Simulation summary

HISS gives interstitial H near the interface of ZrO2/SiO2 on Si(001) (0.7 Å into the amorphous SiO2 from interface 2, the first interface of SiO2 with ZrO2, bonded to 1 O at charge +1, bonded to 1 Zr at charge -1) (remark: one site in one model; shallow levels aren't counted; its depth differs with its charge) an energetically favored charge state with E$_{F}$ at the VBM of silicon of 1 e and a charge state of lowest formation energy at the Si conduction band minimum of -1 e.
PBEsol on r2SCAN geometries gives vacancy-mediated migration of potassium in cubic ZrC (Fm$\bar{3}$m) (occupying the Zr lattice site, associated with a missing Zr atom) (remark: not checked against measurements) a binding energy of the solute–vacancy pair (positive values mean binding) of 4.67 eV.
HSE06-D3(BJ)//r2SCAN+rVV10 predicts that the etch step (*NH)2(*O)SiF + HCl(g) → (*NH)2SiClF + *OH (HCl breaking the Si-O back bond) on amorphous Si2N2O with 1.7 NH2, 3.4 OH and 3.4 NH per nm² (at the Si that starts bonded to F at 1.59, O at 1.64, N at 1.69 and N at 1.71 Å, whose 1.64 Å bond breaks, 1.18 nm² cell) (remark: r2SCAN+rVV10 missed its lab check on barriers; a higher saddle may lie on the way; its edge-sharing tetrahedra may be unusually reactive; one patch of a glass that a learned potential made; one site of one small amorphous model; the surface is metastable, as it has a lower form) has a barrier height relative to the separated reactants of 1.04 eV and an activation energy of the reverse reaction of 1.21 eV.
rev-vdW-DF2 predicts that CH$_{3}$CCH$_{2}$(ads) on the mixed Ni–Si termination of NiSi(010) (unit cell edges b < a < c) (remark: this method missed its lab check) has a formation energy relative to CH$_{4}$(g) and H$_{2}$(g) of 1.88 eV.
ωB97M-V//r2SCAN+rVV10 gives the reaction Hf(CH3COO)* + Cl* + CH3COOH(g) → Hf(CH3COO)2* + HCl(g) at a top Hf atom (originally bonded to 4 O and 3 Cl) on chlorinated monoclinic HfO2(-111), with 9.2 Cl per nm² (1.31 nm² cell) (remark: not checked against measurements; includes the strain of a crowded layer; may include a rearrangement of the surface) a ligand-uptake reaction energy of -0.78 eV.
rev-vdW-DF2//r2SCAN+rVV10 predicts that the removal of one surface atom as PF3(g) on initially bare (110)-oriented InP after a surface uptake of 8.2 × 10¹⁴ HF/cm² (1.47 nm² surface cell) (remark: not checked against measurements; a rebuilt layer, which a real surface needn't reach; an upper bound) has an E$_{rem}$, lowest value among the sites found, any ligands sourced from the surface of 2.11 eV.
RPBE//rev-vdW-DF2 gives the reaction MoOCl4* → MoCl4* + O* on Si-terminated Mo3Si(110) precovered with 17.7 Mo per nm² (1.35 nm² cell) (remark: the saddle has no imaginary mode on a rigid slab; a reactant or product has no intact minimum) an E$_{a}$,app (from the gas-phase reactant) of -5.70 eV and a transition-state energy relative to that on the clean surface, both referenced to the gas phase of -4.51 eV.
harmonic transition-state theory on rev-vdW-DF2 gives the reaction RuCl4* + B* → RuCl3* + BCl* on Ru(0001) precovered with 23.6 B per nm² (1.02 nm² cell) (remark: this method missed its lab check on clean surfaces' barriers; the surface itself rearranges; a bond is so stretched that an adsorbate may be little more than its pieces; an adsorbed state may be short-lived; the layer has a lower arrangement that the search missed; the barrier may be far too high, as the path may not begin at the reactant's lowest pose; the search may have missed a lower arrangement of the layer; the barrier may be far too high, as the top wasn't joined to the reactant; the barrier may be too low, as DFT didn't follow the whole path; no saddle, as the path falls straight to the products; may be too fast, as any rise to the separated fragments isn't counted) a log10 of the forward reaction rate per site in s⁻¹ at unit coverages and 200 °C of 5.0, a log10 of the forward reaction rate per site in s⁻¹ at unit coverages and 300 °C of 6.5 and a log10 of the forward reaction rate per site in s⁻¹ at unit coverages and 400 °C of 7.5.
DFT (r2SCAN) predicts that a Ga atom (bonded to 5 O; 3.37 Å from the defect) at an O vacancy (charge 0; the missing O was bonded to 3 Ga; nearest metals Ga at 1.5 Å, Ga at 1.5 Å, Ga at 3.4 Å, Ga at 3.7 Å and Ga at 3.7 Å) in amorphous In-Ga-O with In:Ga = 1:5 (remark: not checked against measurements; a learned potential made the glass; includes a lasting rearrangement of the glass; with the core hole its sign may differ) has an initial-state Ga 1s core-level shift (CLS) from the mean Ga binding energy in the defect-free film of 0.06 eV and a ΔE$_{B}$(Ga 1s, initial state) with respect to the same site in the defect-free cell of -0.15 eV.
binary-encounter-Bethe (BEB) theory on G0W0 levels//ωB97X-D3(BJ) predicts that gaseous Si(SH)4 (name: tetrakis(sulfanyl)silane) (remark: this method missed its lab check) has a peak total electron-impact ionisation cross-section of 20.0 Å².
rev-vdW-DF2 predicts that the band of the C-C stretch of CH3 bonded to C (mixed with the rock of CH3 bonded to C; the higher in wavenumber of 2 such; 2 modes per cell) at the reacting site after the step N-H* + Hf(NEtMe)4 → N-Hf(NEtMe)3* + HNEtMe on AlN(10$\bar{1}$0) with 1 ML NH$_{2}$ atop surface Al and 1 ML H atop surface N (one per site) (cell area 0.9 nm²) (remark: the product may have lower forms) has an average length of the stretching bonds of 1.534 Å.
PBE0-D3(BJ)//ωB97X-D3(BJ) predicts that the vapor-phase conversion of TiF$_{4}$ to Ti(CH$_{3}$C(O)O)F$_{3}$ by protonolysis with CH$_{3}$C(O)OH (byproduct HF) (remark: the same calculation in ωB97M-V missed its lab check on activation energies; the saddle lies below the separated products) has a 298 K activation enthalpy for the singlet channel measured from the separated-reactant asymptote of 19.4 kJ/mol.
r2SCAN with half a core hole predicts that an O atom (neighbours Ga at 1.85 Å (which has 4 O), Zn at 1.90 Å (4 O), In at 2.17 Å (6 O)) in amorphous 3:2:1 indium-gallium-zinc oxide (quenched, defect-free, sample ID 4, 1 eV broadening applied, energy calibrant: measured ZnO peak) (remark: such values missed their lab check; a learned potential made the glass) has an O K-edge absorption onset at a cross section of 0.25 Mb of 531.82 eV, a center of gravity of the O K-edge absorption from 528 to 548 eV of 538.92 eV, a position of the 1st of 3 absorption peaks at the O K edge of 533.5 eV, an O K-edge NEXAFS peak energy (2nd peak out of 3) of 539.0 eV and a position of the 3rd of 3 oxygen K-edge X-ray absorption peaks of 543.8 eV.
r2SCAN+rVV10 gives the band of the rock of CH3 bonded to Si (mixed with the antisymmetric Si-C stretch of CH3 bonded to Si; the 3rd highest in wavenumber of 3 such; 2 modes per cell) at the reacting site before the step O-SiMe3* + Al2Me6 → O-Al2Me5* + SiMe4 (earlier: SiMe3(NMe2) binds at O-H and loses NMe2 as HNMe2) on hydroxylated (0001) surface of α-Al$_{2}$O$_{3}$ at a bridging OH coverage of 15.3 nm⁻² (cell area 1.4 nm²) (remark: such values missed their lab check in r2SCAN+rVV10) an intensity-weighted ⟨ν̃_harm⟩ of 660 cm⁻¹ and a harmonic wavenumber after deuteration (H → D) of 507 cm⁻¹.
HSE06-D3(BJ)//r2SCAN+rVV10 with a ωB97M-V cluster correction predicts that the etch step F2(g) → 2 F (together on the site's own Ge), with the surface's Ge-Ge (the named bond) and Ge-F parted, and Ge-F formed (the first reaction of F2 near the Ge-Ge back bond of (*Ge)(*GeH)2GeF) on Ge(110) with a monolayer of H (one on each outermost Ge atom) (1.36 nm² surface cell) (remark: not checked against measurements; its electronic state is in doubt) has a reactant adsorption energy (negative if bound) of -0.04 eV.
r2SCAN molecular dynamics gives one impact of a neutral 25 eV Ar atom on one-layer-thick 2D WS$_{2}$ (θ = 0°, impact point 0.1 Å from the topmost W, trajectory 1.77 Å and 1.80 Å from two uppermost S atoms, T = 0 K, depth measured downward from the host's top atom, negative above it) (remark: one trajectory, not a mean) a kinetic energy of the projectile at t = 48.3 fs of 2.41 eV, a kinetic energy of the projectile at t = 63.7 fs of 4.81 eV, a kinetic energy of the projectile at t = 76.7 fs of 5.65 eV, a kinetic energy of the projectile at t = 88.8 fs of 6.33 eV, a kinetic energy of the projectile at t = 100.4 fs of 6.71 eV and a kinetic energy of the projectile at t = 111.8 fs of 6.79 eV.